1. AlPO4 (P21, monoclinic), under biaxial strain of +2.4% in the (001) plane, other dimensions fixed: SOGGA strain energy 0.659 meV per atom, direction-averaged in-plane stress σip (positive for tension) 0.528 GPa
2. Ca2SSe (R-3m, rhombohedral), under biaxial strain of +1.5% in the (0001) plane, other dimensions fixed: PET-OMAD-S (machine-learned potential) strain energy 4.098 meV per atom, direction-averaged in-plane stress σip (positive for tension) 1.791 GPa